TlCrH2Cl8 [P-1]; r²SCAN+U+rVV10; Bader partial charge averaged over Tl sites: 1.39 e; Bader partial charge averaged over Cr sites: 1.66 e; Bader partial charge averaged over H sites: 0.42 e; Bader partial charge averaged over Cl sites: -0.49 e
Ni2Zn3Sn2 [P63/mmc]; DFT-r2SCAN; Bader partial charge averaged over Ni sites: -0.52 e; Bader partial charge averaged over Zn sites: 0.15 e; Bader partial charge averaged over Sn sites: 0.29 e
YAu [Pnma]; DFT-r2SCAN; Bader partial charge averaged over Y sites: 1.73 e; Bader partial charge averaged over Au sites: -1.73 e
Zr2Cu2GeSiP2 [P-4m2]; DFT-r2SCAN; Bader partial charge averaged over Zr sites: 1.64 e; Bader partial charge averaged over Cu sites: 0.17 e; Bader partial charge averaged over Ge sites: -0.71 e; Bader partial charge averaged over Si sites: -0.48 e; Bader partial charge averaged over P sites: -1.21 e
LaSc2O2N [P-3m1]; DFT-r2SCAN; Bader partial charge averaged over La sites: 1.06 e; Bader partial charge averaged over Sc sites: 1.89 e; Bader partial charge averaged over O sites: -1.46 e; Bader partial charge averaged over N sites: -1.93 e
MnGaSn2S5 [Cmc21]; r²SCAN+rVV10; Bader partial charge averaged over Mn sites: 1.30 e; Bader partial charge averaged over Ga sites: 1.31 e; Bader partial charge averaged over Sn sites: 1.11 e; Bader partial charge averaged over S sites: -0.96 e
La3AgO [Pnma]; r²SCAN+rVV10; Bader partial charge averaged over La sites: 1.09 e; Bader partial charge averaged over Ag sites: -1.80 e; Bader partial charge averaged over O sites: -1.46 e
YMg4Zn2 [Cmmm]; DFT-r2SCAN; Bader partial charge averaged over Y sites: 1.55 e; Bader partial charge averaged over Zn sites: -2.31 e
Ti2Ru5AlB2 [P4/mbm]; DFT-r2SCAN; Bader partial charge averaged over Ti sites: 1.54 e; Bader partial charge averaged over Ru sites: -0.90 e; Bader partial charge averaged over Al sites: 1.97 e; Bader partial charge averaged over B sites: -0.26 e
Ba3Mg4Au4 [I-43m]; DFT-r2SCAN; Bader partial charge averaged over Ba sites: 1.22 e; Bader partial charge averaged over Mg sites: 1.41 e; Bader partial charge averaged over Au sites: -2.32 e
YRh2In5 [Immm]; DFT-r2SCAN; Bader partial charge averaged over Y sites: 1.75 e; Bader partial charge averaged over Rh sites: -1.23 e; Bader partial charge averaged over In sites: 0.14 e
C8H22I6N2 [P-1]; r²SCAN+rVV10; Bader partial charge averaged over C sites: 0.08 e; Bader partial charge averaged over H sites: 0.14 e; Bader partial charge averaged over N sites: -1.11 e; Bader partial charge averaged over I sites: -0.24 e
Ba2CaSe3 [Fddd]; r²SCAN+rVV10; Bader partial charge averaged over Ba sites: 1.42 e; Bader partial charge averaged over Ca sites: 1.53 e; Bader partial charge averaged over Se sites: -1.46 e
TlLuS2 [P63/mmc]; r²SCAN+rVV10; Bader partial charge averaged over Tl sites: 0.62 e; Bader partial charge averaged over Lu sites: 1.98 e; Bader partial charge averaged over S sites: -1.30 e
HfCo3P2 [C2/m]; DFT-r2SCAN; Bader partial charge averaged over Hf sites: 1.83 e; Bader partial charge averaged over Co sites: -0.07 e; Bader partial charge averaged over P sites: -0.82 e
Ca2Pt3Al [R-3m]; DFT-r2SCAN; Bader partial charge averaged over Ca sites: 1.38 e; Bader partial charge averaged over Pt sites: -1.50 e; Bader partial charge averaged over Al sites: 1.75 e